{"compound": "the gas-phase ligand exchange ScCl3 + AlH(CH3)2 → ScHCl2 + Al(CH3)2Cl", "method": "ωB97X-D3(BJ)", "r_Sc–H (new bond in product 1) [Å]": 1.79, "MBO(Sc–H) for the new bond in the first product": 0.96, "Hirshfeld charge of Sc in the first product [e]": 0.71, "Al-Cl distance (new bond, second product) [Å]": 2.11, "Al–Cl Mayer bond order in the second product (new bond)": 1.14, "q(Al) (Hirshfeld, second product) [e]": 0.58}
{"compound": "gaseous ScH2(NH2)⁻", "system": "doublet, anion of: amidodihydridoscandium", "method": "ωB97X-D3(BJ)", "distance from the scandium centre to a ligand hydrogen atom [Å]": 1.933, "distance between the scandium and nitrogen atoms [Å]": 2.045, "angle between two Sc–H bonds [degrees]": 118, "angle H-Sc-N [degrees]": 113}